We ran transition-state theory on optB88-vdW//r²SCAN+rVV10 on the reaction [C4H7O]* + Mo(CO)6 → [C4H7O]Mo(CO)5* + CO at a full inhibitor layer of butanal (bound by butanal → C4H7O* + ½ H2; 5.6 per nm²), less one molecule per cell, on clean TiN(100) (A = 1.78 nm², P = 10 Pa) (remark: not checked against measurements; an unconfirmed saddle; with estimated vibrations) and found that its Arrhenius activation energy for reaction from the adsorbed state (250 °C) is 1.98 eV, its log10[k(250 °C)/s⁻¹] for the adsorbed precursor state reacting is -8.5, its log10 kr (reverse reaction, kr in s⁻¹) at 250 °C is 11.0 and its log10 of the reaction probability at 250 °C is -19.6.
When the reaction MoO2(acac)2 → MoO(acac)2* + O* (MoO2(acac)2 = bis(acetylacetonato)dioxomolybdenum) on clean Pt(111) surface (A = 1.67 nm², P = 10 Pa) is calculated with transition-state theory on optB88-vdW//r²SCAN+rVV10 (remark: r2SCAN+rVV10 missed its lab check on sticking probabilities; a higher saddle may lie on the way; an unconfirmed saddle; its electronic state is in doubt; with estimated vibrations), the log10[k(250 °C)/s⁻¹] for the adsorbed precursor state reacting is 5.2.
When MoCl5 adsorbed on a full inhibitor layer of imidazole (bound by imidazole → C3H3N2* + ½ H2; 6.1 per nm²), less one molecule per cell, on clean W(110) surface (1.48 nm² surface unit cell) is calculated with rev-vdW-DF2//r²SCAN+rVV10 (remark: not checked against measurements; the adsorbed precursor is ionized, so this holds only at about one per cell; the inhibitors move aside, over an unknown barrier), the molecular ΔE_ads (negative for binding) is -3.34 eV.
We ran transition-state theory on rev-vdW-DF2//r²SCAN+rVV10 on GaCl3 adsorbed on a full inhibitor layer of (dimethylamino)trimethylsilane (bound by SiMe3(NMe2) + H* → SiC3H9* + C2H7N; 2.5 per nm²), less one molecule per cell, on a-HfO2 (6.7 OH/nm²) (1.19 nm² surface unit cell) (remark: not checked against measurements; one patch of a glass that a learned potential made; with estimated vibrations) and found that its Arrhenius activation energy for molecular desorption (250 °C) is 1.62 eV, its log10[k_des,mol (s⁻¹)] at 150 °C is -1.1, its log10[k_des,mol (s⁻¹)] at 250 °C is 2.6 and its log10[k_des,mol (s⁻¹)] at 350 °C is 5.1.
We ran transition-state theory on optB88-vdW//r²SCAN+rVV10 on bis(ethylcyclopentadienyl)ruthenium adsorbed on a full inhibitor layer of butanoic acid (bound by nPrCOOH → C4H7O2* + ½ H2; 6.1 per nm²) on clean Cu(111) surface (1.48 nm² surface unit cell) (remark: not checked against measurements; with estimated vibrations) and found that its log10[k_des,mol (s⁻¹)] at 150 °C is 11.6 and its log10[k_des,mol (s⁻¹)] at 250 °C is 12.9.
We ran r²SCAN+rVV10 on H2 adsorbed on a full inhibitor layer of butanethiol (bound by BuSH + OH* → C4H9S* + H2O; 4.1 per nm²) on amorphous MoO3 with 4.1 OH per nm² (a model of molybdenum's native oxide) (1.46 nm² cell) (remark: one patch of a glass that a learned potential made) and found that its change in the cell's dipole moment on adsorption (positive if its positive end points outward) is -0.01 e Å, its zero-point energy (ZPE) contribution to the adsorption energy is 0.05 eV and its molar entropy of adsorption (harmonic) at 250 °C and 1 bar is -72 J/(mol K).
When bis(ethylcyclopentadienyl)ruthenium adsorbed on a full inhibitor layer of butanethiol (bound by BuSH → C4H9S* + ½ H2; 5.0 per nm²) on Mo(110)-(2×1)-O (0.5 ML, threefold hollow sites) (1.82 nm² surface unit cell) is calculated with transition-state theory on r²SCAN+rVV10 (remark: not checked against measurements; with estimated vibrations), the Arrhenius activation energy for molecular desorption (250 °C) is 0.72 eV, the log10(ν_des / s⁻¹) for desorption of the intact molecule at 250 °C is 18.2, the log10[k_des,mol (s⁻¹)] at 150 °C is 9.7, the log10[k_des,mol (s⁻¹)] at 250 °C is 11.3 and the log10[k_des,mol (s⁻¹)] at 350 °C is 12.4.
We ran transition-state theory on rev-vdW-DF2//r²SCAN+rVV10 on the reaction MoO2Br* + H2 → MoHOBr(OH)* on amorphous Ta2O5 with 4.7 OH/nm², functionalized by O-H* + MoO2Br2 → O-MoO2Br* + HBr (A = 1.27 nm², P = 10 Pa) (remark: not checked against measurements; one patch of a glass that a learned potential made; the precursor's own reaction is doubtful; the reference surface relaxed to a lower form; the slab has a lower form; with estimated vibrations) and found that its log10[k(250 °C)/s⁻¹] for the adsorbed precursor state reacting is -5.1.
When bis(acetylacetonato)dioxomolybdenum adsorbed on a full inhibitor layer of acetic acid (bound by AcOH + OH* → C2H3O2* + H2O; 5.4 per nm²) on a-Al2O3 (7.2 OH/nm²) (1.11 nm² surface unit cell) is calculated with transition-state theory on optB88-vdW//r²SCAN+rVV10 (remark: not checked against measurements; crowded by its periodic images; one patch of a glass that a learned potential made; the reference layer relaxed to a lower form; the slab has a lower form; with estimated vibrations), the Arrhenius activation energy for molecular desorption (250 °C) is 1.08 eV, the log10[k_des,mol (s⁻¹)] at 150 °C is 5.7, the log10[k_des,mol (s⁻¹)] at 250 °C is 8.2 and the log10[k_des,mol (s⁻¹)] at 350 °C is 9.8.
We ran RPBE//r²SCAN+rVV10 on the reaction SiMe3(NMe2) → SiMe3* + NMe2* (SiMe3(NMe2) = (dimethylamino)trimethylsilane) on pristine cubic TaN(100), distorted (1.54 nm² surface unit cell) (remark: r2SCAN+rVV10 missed its lab check on barriers; a structure isn't fully relaxed; its electronic state is in doubt; the ideal slab's distortion is peculiar to this cell; the saddle may be that of another motion) and found that its ETS − EIS, with the adsorbed state as initial state (IS) is 0.40 eV and its energy of the transition state with respect to the separated reactants is 1.15 eV.
When tricarbonyl(trimethylenemethane)ruthenium adsorbed on a full inhibitor layer of phenol (bound by phenol → C6H5O* + H*; 1.7 per nm²), less one molecule per cell, on amorphous Si3N4 with 4.3 NH2 and 4.3 NH per 100 Å² of surface (1.16 nm² surface unit cell) is calculated with ωB97M-V//r²SCAN+rVV10 (remark: not checked against measurements; one patch of a glass that a learned potential made; the slab has a lower form), the molecular ΔE_ads (negative for binding) is -0.82 eV.
We ran transition-state theory on optB88-vdW//r²SCAN+rVV10 on bis(ethylcyclopentadienyl)ruthenium adsorbed on a full inhibitor layer of aniline (bound by aniline → C6H6N* + ½ H2; 3.3 per nm²), less one molecule per cell, on clean Ru(10-10) surface (0.92 nm² surface unit cell) (remark: not checked against measurements; crowded by its periodic images; its electronic state is in doubt; r2SCAN+rVV10's magnetism here may be an artefact; with estimated vibrations) and found that its Arrhenius activation energy for molecular desorption (250 °C) is 1.31 eV, its log10[k_des,mol (s⁻¹)] at 150 °C is 2.6, its log10[k_des,mol (s⁻¹)] at 250 °C is 5.6 and its log10[k_des,mol (s⁻¹)] at 350 °C is 7.6.
We ran ωB97M-V//r²SCAN+rVV10 on HfCl4 adsorbed on a full inhibitor layer of phenol (bound by phenol + OH* → C6H5O* + H2O; 4.1 per nm²) on a-SiO2 (4.1 OH/nm²) (1.45 nm² surface unit cell) (remark: not checked against measurements; one patch of a glass that a learned potential made; the slab has a lower form) and found that its molecular ΔE_ads (negative for binding) is -0.64 eV.
When the initial uptake of tetrakis(tert-butoxo)hafnium with no inhibitor on bare Cu(111) vs. bare amorphous Al2O3 (10 Pa precursor partial pressure) is calculated with transition-state theory on r²SCAN+rVV10 (no better than guessing on published processes) (remark: this method missed its lab check on sticking probabilities; first steps on ideal surfaces, not a film's selectivity; one patch of a glass that a learned potential made; this approach missed its lab check on selectivity; uptake on bare Al2O3 may be too high), the log10(r(Cu(111))/r(bare Al2O3)) at 150 °C is 0.0 and the log10(r(Cu(111))/r(bare Al2O3)) at 250 °C is -1.0.
We ran r²SCAN+rVV10 on the reaction Ru(EtCp)2 → C14H17Ru* + H* (by C-H scission, on the surface's metal atoms; Ru(EtCp)2 = bis(ethylcyclopentadienyl)ruthenium) on bare W2N(001) with the tetragonal β-Mo2N structure (1.46 nm² surface unit cell) (remark: this method missed its lab check on barriers; crowded by its periodic images; the slab has a lower form) and found that its energy of the transition state with respect to the separated reactants is -4.22 eV.
When the reaction Ru(tmm)(CO)3 → C7H5O3Ru* + H* (by C-H scission; Ru(tmm)(CO)3 = tricarbonyl(trimethylenemethane)ruthenium) on bare WC(0001), W termination (0.88 nm² surface unit cell) is calculated with optB88-vdW//r²SCAN+rVV10 (remark: not checked against measurements), the reaction energy before product desorption, relative to the separated reactants is -6.01 eV.
We ran optB88-vdW//r²SCAN+rVV10 on HfCl4 adsorbed on dimerized Ge(100)-(2×1) surface saturated with one H atom per dimer atom (1.28 nm² surface unit cell) (remark: not checked against measurements) and found that its molecular ΔE_ads (negative for binding) is -0.63 eV.
When the reaction O-H* + HfCl4 → O-HfCl3* + HCl at a full inhibitor layer of aniline (bound by aniline + OH* → C6H6N* + H2O; 3.3 per nm²), less one molecule per cell, on hydroxylated hexagonal La2O3(0001), with 10.0 OH per nm² (1.20 nm² cell, gas at 10 Pa) is calculated with transition-state theory on HSE06-D3(BJ)//r²SCAN+rVV10 (remark: not checked against measurements; from a constrained structure, not a true saddle; the slab has a lower form; the surface has many forms, and lower ones may exist; the true top may be higher; with estimated vibrations), the Arrhenius activation energy for reaction from the adsorbed state (250 °C) is 0.58 eV, the log10[k(250 °C)/s⁻¹] for the adsorbed precursor state reacting is 9.4 and the log10 of the reaction probability at 250 °C is 0.0.
When the initial uptake of bis(acetylacetonato)dioxomolybdenum with no inhibitor on bare Pt(111) versus amorphous Si3N4 with 4.3 NH2 and 4.3 NH per nm² (precursor at 10 Pa) is calculated with transition-state theory on optB88-vdW//r²SCAN+rVV10 (no better than guessing on published processes) (remark: r2SCAN+rVV10 missed its lab check on sticking probabilities; first steps on ideal surfaces, not a film's selectivity; one patch of a glass that a learned potential made; the slab has a lower form; this approach missed its lab check on selectivity; uptake on Pt(111) may be too high; uptake on Si3N4 may be too low), the log10[uptake rate on Pt(111) / uptake rate on Si3N4] at 150 °C is 0.1, the log10[uptake rate on Pt(111) / uptake rate on Si3N4] at 250 °C is 0.8 and the log10[uptake rate on Pt(111) / uptake rate on Si3N4] at 350 °C is 1.6.
We ran transition-state theory on HSE06-D3(BJ)//r²SCAN+rVV10 on H2 adsorbed on amorphous TiO2 with 4.1 OH per nm², carrying the product of O-H* + Ru(EtCp)(NC4H4) → O-Ru(EtCp)* + pyrrole (1.46 nm² cell, gas at 10 Pa) (remark: not checked against measurements; one patch of a glass that a learned potential made) and found that its log10 of the equilibrium site occupancy (fraction of sites) by the intact molecule at 250 °C, neglecting reactions is -8.4.
When the reaction MoOCl4 → MoCl4* + O* on clean Rh(111) surface (0.99 nm² surface unit cell) is calculated with r²SCAN+rVV10 (remark: r2SCAN+rVV10's magnetism here may be an artefact), the dTS(Mo–O) of the bond cleaved in the reaction is 2.78 Å and the lower bound on the saddle-point imaginary frequency is 51 cm-1.
We ran transition-state theory on rev-vdW-DF2//r²SCAN+rVV10 (no better than guessing on published processes) on the initial uptake of tricarbonyl(2,3-dimethylbutadiene)ruthenium with no inhibitor on bare Ru(0001) versus β-Si3N4(0001) with 6.0 Cl and 6.0 NH per nm² (10 Pa precursor partial pressure) (remark: this method missed its lab check on sticking probabilities; first steps on ideal surfaces, not a film's selectivity; this approach missed its lab check on selectivity; uptake on Ru(0001) may be too high) and found that its base-10 logarithm of the ratio of the uptake rate on Ru(0001) to that on chlorinated Si3N4 at 150 °C is 20.1, its base-10 logarithm of the ratio of the uptake rate on Ru(0001) to that on chlorinated Si3N4 at 250 °C is 17.1 and its base-10 logarithm of the ratio of the uptake rate on Ru(0001) to that on chlorinated Si3N4 at 350 °C is 15.0.